First-principles data

| crystal | case | method | remark | result |
|---|---|---|---|---|
| clean RuAl(110) | surface Al atom (bonded to 6 Ru and 4 Al, and to Al of the adsorbate; 0.1 Å below the adsorbate-free surface's top heavy atom) beside intact adsorbed AlEt3, surface coverage 1.00 nm⁻² | PBEsol ΔSCF on r2SCAN+rVV10 geometries | its lab check passed, but had no case like this | ΔE_B(Al 2p3/2) relative to the substrate line 0.16 eV |
| bare α-Al2O3(0001) | surface Al atom (bonded to 3 O, and to F of the adsorbate; 0.4 Å above the adsorbate-free surface's top heavy atom) beside intact adsorbed SiF4, coverage 0.73 per nm² | r2SCAN ΔSCF on r2SCAN+rVV10 geometries | its lab check passed, but had no case like this; partly dissociated, with a bond stretched by over 18%; a bond of the surface opens | ΔE_B(Al 2p3/2) relative to the substrate line 0.79 eV; initial-state component of the Al 2p3/2 binding energy shift with respect to the substrate line 0.21 eV; final-state term of ΔE_B(Al 2p3/2) relative to the substrate peak 0.58 eV |
| bare AlN(10-10) | surface Al atom (bonded to 3 N, and to F of the adsorbate; 0.1 Å above the adsorbate-free surface's top heavy atom; one of 2 alike) beside reacted NF3 (split into N (on N) and 3 × F (on Al)), coverage 1.08 per nm² | r2SCAN ΔSCF on r2SCAN+rVV10 geometries | its lab check passed, but had no case like this; other products may be lower | ΔE_B(Al 2p3/2) relative to the substrate line 0.64 eV; initial-state component of the Al 2p3/2 binding energy shift with respect to the substrate line 0.13 eV; final-state term of ΔE_B(Al 2p3/2) relative to the substrate peak 0.51 eV |
| pristine (010) facet of Pnma NiSi (smallest lattice constant b) | Al atom (in C4H10Al; bonded to 2 C, and to 2 Ni of the surface) of reacted AlEt3 (split into C4H10Al (on Ni) and C2H5 (on Si)), surface coverage 0.89 nm⁻² | RPBE ΔSCF on r2SCAN+rVV10 geometries | not checked against measurements; the thin slab distorts; the surface is metastable, as it has a lower form; other products may be lower | core-level Al 2p3/2 binding-energy shift (relative to Al bonded to 3 C in gaseous AlEt3, after adding the adsorbate-free surface's work function) -1.47 eV |
| (101) face of alpha-cristobalite SiO₂ carrying 4.9 hydroxyls per square nanometre as single silanols | Al atom (in C12H31AlN3; bonded to 3 N, and to O of the surface) of reacted Al(NEt2)3 (turned into C12H31AlN3 (with H from the slab, on O)), surface coverage 0.61 nm⁻² | PBEsol ΔSCF on r2SCAN+rVV10 geometries | not checked against measurements; other products may be lower | core-level Al 2p3/2 binding-energy shift (relative to Al bonded to 3 N in gaseous Al(NEt2)3) 0.57 eV |
| gaseous isopropoxodimethylaluminium dimer ([AlMe2(OiPr)]2) | Al atom (bonded to 2 O and 2 C; one of 2 alike), molecule in vacuo | r2SCAN ΔSCF on r2SCAN+rVV10 geometries | its lab check passed, but lacked some of these elements | shift in Al 2p3/2 core ionisation energy relative to aluminum attached to 3 Cl in AlCl₃ gas -3.81 eV; Al 2p3/2 BE shift, initial-state part (reference: Al bonded to 3 Cl in gas-phase AlCl₃) -3.60 eV; Al 2p3/2 final-state shift (screening part only) vs. Al bonded to 3 Cl in AlCl₃(g) -0.21 eV |
| clean NiAl(110) | surface Al atom (bonded to 6 Ni and 4 Al, and to C of the adsorbate; level with the adsorbate-free surface's top heavy atom) beside reacted GaMe3 (split into C2H6Ga (on Ni) and CH3 (on Al and Ni)), surface coverage 1.08 nm⁻² | PBEsol ΔSCF on r2SCAN+rVV10 geometries | its lab check passed, but had no case like this; other products may be lower | ΔE_B(Al 2p3/2) relative to the substrate line 0.25 eV |